Computed values

LaInO3 (P21/m), (010) surface, 8.2 Å film by HSE06 => computed band gap Eg 3.98 eV
PtAg2, (10-11) film, about 11 Å thick ({511} on the underlying cubic axes), with Au for the outermost Ag by TASK => D(E) averaged from about 0.2 eV below to about 0.2 eV above EF 0.339 states/eV per atom
N8Sc5Ti3 (R-3m), Ti_Sc^0 defect (site 3 of 3), supercell size: 32 atoms, reference: pure elements by HSE06 (remark: doubtful: it includes the strain energy of another functional's geometry) => formation energy 0.85 eV
A15 Fe (Pm-3n), (001) surface, 5.0 Å film by r2SCAN+rVV10 => computed band gap Eg 0.00 eV [measured: bulk Fe (phase not stated): band gap 0 eV (a metal, no gap)]
Au2AgSn (P4/mmm), Cd substituting for Ag, 1 in 8 by AM05 => D(E) averaged from about 0.4 eV below to about 0.4 eV above EF 0.298 states/eV per atom
CCaNNi, (100)-cut slab, slab thickness of about 9 Å, indexed in the ordered cell, Ca atoms nearest the surface replaced with Pb by HSE06 => computed band gap Eg 0.00 eV
ordered Cs0.75Rb0.25Hg (P1) by HSE06 => D(E) averaged from about 0.4 eV below to about 0.4 eV above EF 0.586 states/eV per atom, excess enthalpy over a mechanical mixture of P-1 CsHg and P-1 RbHg 1.837 meV per atom
Al5As4Bi (I-4) by MGGAC (remark: doubtful) => electron band mass 0.33 m_e
Ga8SSe2Te5 (Pm) by r2SCAN+D3(BJ) => average bond length from Se to its 3 closest atoms 2.488 Å, average bond length from S to its 3 closest atoms 2.400 Å
YbPtGe (Pnma), (001) surface, 3.7 Å film by SevenNet-0 (machine-learned potential) => surface energy γ 1.01 J m-2
S7Se3Sn4Ta (P3m1), V_Se^0 defect (site 2 of 3), cell size N_atoms = 45 by rev-vdW-DF2 => D(E) averaged from about 0.4 eV below to about 0.4 eV above EF 0.193 states/eV per atom
Ba2SrZn, (110)-cut slab, around 8 Å in thickness by optB88-vdW => E_vac − EF 1.01 eV
CsCuSe (Cmcm), (100) slab, 10.9 Å slab by r2SCAN+rVV10+SOC => ionization energy 2.36 eV
BeS2Zn (Cm), (11-20) slab, 3.6 Å slab by GLLB-SC => computed band gap Eg 6.22 eV
Nb2Pd9V (P4/mmm), Vac_Pd^0 defect (site 1 of 4), supercell size: 24 atoms, reference: pure elements by PBEsol => formation energy 2.42 eV
FH3K4 (Pm-3m) by r²SCAN => a-axis lattice constant 5.533 Å
Co2Rh (P4/nmm), (100) slab, 5.2 Å slab by r²SCAN => E_vac − EF 4.51 eV
PtZn (Pmmn) by PET-OMAD-S (machine-learned potential) => VRH shear modulus G 44.92 GPa, Young's modulus (Voigt–Reuss–Hill average) 124.2 GPa, Poisson's ratio (Voigt–Reuss–Hill average) 0.382, longitudinal sound speed in the polycrystalline material 3.944 km/s, polycrystalline shear wave velocity 1.721 km/s, Debye characteristic temperature from elastic data 238.6 K
Zr2Br5Cl (Amm2), Ti substituting for Zr, 1 in 8 by vdW-DF2 (remark: doubtful: the moment doesn't fit the electron count, so bands are partly filled on this k-mesh) => total magnetization of the cell 0.780 Bohr magnetons, largest single-site spin moment (m_max) 0.813 Bohr magnetons
Ir8Ru3 (C2/m) by HISS => computed band gap Eg 0.00 eV
CoNiSi (Pnma), (001) slab, 7.0 Å slab by PBEsol => surface energy γ 2.47 J m-2
Ag3Al2InSe6 (I-4) by r²SCAN => enthalpy of formation -0.67 eV per atom
CN3Nb3Zr (P3m1), (11-20) slab, 4.6 Å slab by r²SCAN => E_vac − EF 3.88 eV
HfPdSi (Pnma), neutral H interstitial, 24-atom cell, from the pure elements by PET-MAD-S 1.6 (machine-learned potential) => formation energy 0.29 eV
Fe3MoZr2 (R-3m), Y_Zr defect, substitution level 1/12 by r2SCAN+rVV10 (remark: doubtful: it includes the strain energy of another functional's geometry) => energy of substitution 0.80 eV
AgCu3Ru2 (Amm2), (010) slab, 7.5 Å slab by PBEsol => E_vac − EF 4.62 eV
Sr2RhGa (R3m) by MACE-MPA-0 (machine-learned potential) => softest optical mode frequency at q = 0 (negative if unstable) 69.95 cm-1
ordered In0.5Ga0.5N, (100)-cut slab, ~8 Å thick ({11-20} of the parent hexagonal lattice), outermost In replaced by Y by vdW-DF3-opt2 => ionization energy 4.21 eV
6R-Se2Ta, Pt_Ta defect (site 1 of 2), substitution level 1/8 by PET-MAD-S 1.6 (machine-learned potential) (remark: doubtful: it includes the strain energy of another functional's geometry) => energy of substitution 2.30 eV
Tl2Au4S3 (Pmmn), neutral H interstitial, 36-atom cell, from the pure elements by PBEsol => formation energy 1.19 eV
Mo3S4Se6W2 (Cm), V_S^0 defect (site 1 of 4), supercell size: 30 atoms, reference: pure elements by r2SCAN+D3(BJ) => formation energy 3.38 eV
YAgSn, (10-10) film, about 8 Å thick by LDA => E_vac − EF 4.78 eV